Computed values

crystal & theory & remark & helper's share of the nitride's rate & log10 of the nitride's etch rate in nm/min & log10 of the selectivity for nitride \\
\hline
HF assisted by trifluoroacetic acid at T = 160 °C and P = 1500 Pa & B3LYP-D3(BJ) saddle energies with OrbMol vibrations in Eyring rates & the pressure is the additive's, beside 1,000 Pa of HF & 0.99 & -1.17 & 6.76 \\